DFT results

isolated Ir atom on a suspended pristine 1T-TiS2 monolayer (at its adsorption site) was studied in r²SCAN+rVV10 (remark: the spin state depends on the k-mesh), where its site-projected moment of Ir (Hirshfeld scheme) equals 0.00 μ_B and its total spin moment of the cell equals 0 μ_B.

Within r²SCAN+rVV10, one Ir atom on free-standing graphene with a trivacancy (where it lands) (remark: the spin state depends on the k-mesh) is found to have a site-projected moment of Ir (Hirshfeld scheme) of 0.00 μ_B and a total spin moment of the cell of 0 μ_B.